{"formula": "rhombohedral ordered NaLuSe0.25S1.75", "sg": "R3m, no. 160", "xc": "r2SCAN", "harmonic mean of the directional hole effective masses [mₑ]": 0.516, "NaLuSe2–NaLuS2 mixing energy (R-3m endmembers as reference) [meV/atom]": 3.803}
{"formula": "Mg3Ru2Ga3", "sg": "P-62m", "case": "neutral Ru vacancy, 24-atom cell", "xc": "r2SCAN", "avg. 1NN radial relaxation around the defect (+ outward, − inward) [Å]": 0.003, "maximum host-atom displacement [Å]": 0.098}
{"formula": "tetragonal AgTbTe2(100)", "sg": "P-42_1m, no. 113", "case": "3.5-Å-thick slab", "xc": "PBEsol", "remark": "not the ground state", "surface energy γ [J/m2]": 0.57}
{"formula": "rhombohedral BiRh3Mg3", "sg": "R-3m, no. 166", "xc": "OFR2", "DOS near E_F (about ±0.4 eV) [states/eV per atom]": 0.433}